First-principles data

CsPuGeSe4 (P-1) by r²SCAN+rVV10 -> mean net atomic charge of Cs from Bader analysis 0.82 e, mean net atomic charge of Pu from Bader analysis 1.77 e, mean net atomic charge of Ge from Bader analysis 1.00 e, mean net atomic charge of Se from Bader analysis -0.90 e
Sc5Mg2RhPt2 (P4/mbm) by DFT-r2SCAN -> mean net atomic charge of Sc from Bader analysis 1.40 e, mean net atomic charge of Mg from Bader analysis 0.70 e, mean net atomic charge of Rh from Bader analysis -2.57 e, mean net atomic charge of Pt from Bader analysis -2.91 e
HfZr6Rh2 (C2/m) by DFT-r2SCAN -> mean net atomic charge of Hf from Bader analysis 0.82 e, mean net atomic charge of Zr from Bader analysis 0.54 e, mean net atomic charge of Rh from Bader analysis -2.04 e
Rh$_{7}$Pt$_{2}$ (P$\bar{3}$1m) by DFT-r2SCAN -> mean net atomic charge of Rh from Bader analysis 0.07 e, mean net atomic charge of Pt from Bader analysis -0.24 e
InAsF$_{6}$ (R$\bar{3}$) by DFT-r2SCAN -> mean net atomic charge of In from Bader analysis 1.01 e, mean net atomic charge of As from Bader analysis 3.25 e, mean net atomic charge of F from Bader analysis -0.71 e
Sc$_{2}$CuSn$_{6}$ (Cmmm) by DFT-r2SCAN -> mean net atomic charge of Sc from Bader analysis 1.44 e, mean net atomic charge of Cu from Bader analysis -0.36 e, mean net atomic charge of Sn from Bader analysis -0.42 e
YAuAl (P$\bar{6}$2m) by DFT-r2SCAN -> mean net atomic charge of Y from Bader analysis 1.72 e, mean net atomic charge of Au from Bader analysis -2.69 e, mean net atomic charge of Al from Bader analysis 0.97 e
Ti$_{2}$TaZn$_{3}$ (P4/mmm) by DFT-r2SCAN -> mean net atomic charge of Ti from Bader analysis 1.02 e, mean net atomic charge of Ta from Bader analysis 0.53 e, mean net atomic charge of Zn from Bader analysis -0.86 e
La$_{4}$Ir$_{2}$Sb (Cmcm) by DFT-r2SCAN -> mean net atomic charge of La from Bader analysis 1.36 e, mean net atomic charge of Ir from Bader analysis -1.88 e, mean net atomic charge of Sb from Bader analysis -1.68 e
Hf$_{3}$ZrPd$_{2}$ (P4mm) by DFT-r2SCAN -> mean net atomic charge of Pd from Bader analysis -1.51 e
Sc4AgZnAl2 (R-3m) by DFT-r2SCAN -> mean net atomic charge of Sc from Bader analysis 1.41 e, mean net atomic charge of Ag from Bader analysis -1.48 e, mean net atomic charge of Zn from Bader analysis -1.24 e, mean net atomic charge of Al from Bader analysis -1.47 e
La$_{2}$Ni$_{3}$AgSn$_{4}$ (P$\bar{4}$m2) by DFT-r2SCAN -> mean net atomic charge of La from Bader analysis 1.53 e, mean net atomic charge of Ni from Bader analysis -0.59 e, mean net atomic charge of Ag from Bader analysis -0.54 e, mean net atomic charge of Sn from Bader analysis -0.19 e
Ca$_{3}$Ag$_{4}$Si$_{4}$ (Immm) by DFT-r2SCAN -> mean net atomic charge of Ca from Bader analysis 1.43 e, mean net atomic charge of Ag from Bader analysis -0.59 e, mean net atomic charge of Si from Bader analysis -0.48 e
Ho$_{2}$Se$_{3}$ (Fddd) by r²SCAN+rVV10 -> mean net atomic charge of Ho from Bader analysis 1.89 e, mean net atomic charge of Se from Bader analysis -1.26 e
Ni$_{7}$Al (Fm$\bar{3}$m) by DFT-r2SCAN -> mean net atomic charge of Ni from Bader analysis -0.29 e, mean net atomic charge of Al from Bader analysis 2.06 e
Na2TlGaSe4 (I-42m) by r²SCAN+rVV10 -> mean net atomic charge of Na from Bader analysis 0.87 e, mean net atomic charge of Tl from Bader analysis 0.74 e, mean net atomic charge of Ga from Bader analysis 1.07 e, mean net atomic charge of Se from Bader analysis -0.89 e